Crystal	System	Theory	Remark	Decadic logarithm of the uptake rate ratio r(Mo(110))/r(Si3N4) at 150 °C	Decadic logarithm of the uptake rate ratio r(Mo(110))/r(Si3N4) at 250 °C	Decadic logarithm of the uptake rate ratio r(Mo(110))/r(Si3N4) at 350 °C
adsorbate-free Mo(110) against non-crystalline Si3N4 with 4.3 NH2 and 4.3 NH per square nanometre	initial uptake of bis(ethylbenzene)molybdenum after the inhibitor ethanol (100 Pa; a layer with a one-molecule gap in each cell wherever it stays), gas-phase precursor at a pressure of 10 Pa	transition-state theory on optB88-vdW//r2SCAN+rVV10 (no better than guessing on published processes)	r2SCAN+rVV10 missed its lab check on sticking probabilities; first steps on ideal surfaces, not a film's selectivity; one patch of a glass that a learned potential made; the slab has a lower form; this approach missed its lab check on selectivity; uptake on Mo(110) is rough; uptake on Si3N4 is rough	7.6	6.3	5.5